Simulation summary

With r²SCAN, we obtain for Ba2ZrTiO6 (P4mm) (remark: doubtful) a mean atomic volume of 13.8 Å³/atom.
Calculations on δ-titanium nitride (+1.5% biaxial strain in the (001) plane) with MEAM (force field) yield an E_strain of 9.433 meV/atom and a mean in-plane stress σ_∥ (positive = tensile) of 10.20 GPa.
With PBE+D3(BJ), we obtain for ReWS₄ (Pm) (-1.5% uniaxial strain along [100]) a computed energy gap of 0.00 eV.
Calculations on TaNbAsP (Imm2) (-3.6% biaxial strain in the (010) plane) with r²SCAN yield a D(E) averaged from about 0.2 eV below to about 0.2 eV above E_F of 0.142 states/eV per atom, an E_strain of 41.34 meV/atom and a mean in-plane stress σ_∥ (positive = tensile) of -11.35 GPa.
Calculations on TaRuRhCo (Pmmm) (-3% uniaxial strain along [010]) with PBEsol yield a D(E) averaged from about 0.2 eV below to about 0.2 eV above E_F of 0.865 states/eV per atom, an average Fermi velocity of 3.976 10⁵ m/s, an E_strain of 9.555 meV/atom and an applied uniaxial stress (σ > 0 for tension) of -7.597 GPa.
Calculations on GaAlN2 (P3m1) (+2% uniaxial strain along [0001]) with PBEsol yield a computed energy gap of 2.54 eV.
With PBEsol, we obtain for V₃Se₄ (C2/m) (spins ferromagnetic) a D(E) averaged from about 0.4 eV below to about 0.4 eV above E_F of 0.629 states/eV per atom, a spin polarization near E_F of 15.27 % and a maximum spin magnetic moment on a single atom of 1.650 μ_B.
With PBEsol, we obtain for HgBa₂CdO₄ (P4/mmm) a formation enthalpy of -1.65 eV per atom.
With PBEsol, we obtain for ordered W₀.₅Mo₀.₅Si₂ (Cmmm) (+3% biaxial strain in the (100) plane) (remark: without LO-TO splitting) a highest phonon wavenumber at q = 0 (without LO–TO splitting) of 408 cm-1.
Calculations on CdZnSSe (P3m1) (on the lattice of HgZnSSe) with PBEsol yield an elastic stiffness c33 of 109.0 GPa, an elastic stiffness c44 of 18.33 GPa, a Hill-averaged Poisson ratio of 0.336, a polycrystalline P-wave velocity of 4.192 km s⁻¹, a transverse wave speed c_T in a polycrystalline solid of 2.084 km s⁻¹ and a Debye temperature from elastic constants of 241.8 K.
Calculations on Li₂H₂SbCl (Pm) with PET-OMat-S (machine-learned potential) yield a formation enthalpy of -0.59 eV per atom.
With LDA, we obtain for an atomically thin sheet of ordered In₀.₃₇₅Ga₀.₆₂₅Se (remark: doubtful) a CBM depth below vacuum of 4.19 eV.
Calculations on TiMo2NbS8 (P3m1) with LDA yield a D(E) averaged from about 0.4 eV below to about 0.4 eV above E_F of 0.316 states/eV per atom.
Calculations on SiWO5 (I4mm) with r²SCAN yield a formation enthalpy of -2.35 eV per atom.
With AM05, we obtain for Pd₂Ni₂GeSi₃ (Pm) a mean atomic volume of 13.5 Å³/atom.
Calculations on Mn₂HgTe₃ (I4̄m2) (spins alternating (100) planes) with PBE yield a magnetization M of 0.00 Bohr magnetons per atom.